Computed values

We ran HSE06 hybrid DFT on SiCH2Cl2 (Cc) and found that its calculated least direct gap is 7.06 eV. We ran r²SCAN+D4 on rhombohedral β-CuSCN and found that its net moment is 0.00 μB per atom. When K1 La1 O2 (P4/nmm) is calculated with r²SCAN+rVV10, the net moment is 0.00 μB per atom. When La3 Na1 O4 (Pm-3m) is calculated with a learned potential, at 300 K with vibrations, on a structure that the potential relaxed and DFT didn't, the volume at 300 K with vibrations by a learned potential is 16.14 Å³ per atom. We ran r2SCAN meta-GGA on ordered Rb0.5K0.5H (R-3m) and found that its volume is 24.8 Å³ per atom. We ran HSE06 with spin-orbit coupling on TlOCl (Pmmn) and found that its calculated band gap is 1.70 eV. When RhAs2 (P21/c) is calculated with r2SCAN meta-GGA, the density is 8.01 g/cm³, the energy above competing phases is -64 meV/atom and the cohesive energy is 4.29 eV/atom. In experiments on it, the density is 8.15 g/cm³ (CoSb2 type, X-ray density, X-ray diffraction). When Bi1 Na1 Sn2 Te4 (R-3m) is calculated with r²SCAN+rVV10, the lowest optical vibration is 41 cm⁻¹ and the highest vibration at Γ, with the longitudinal shift is 175 cm⁻¹.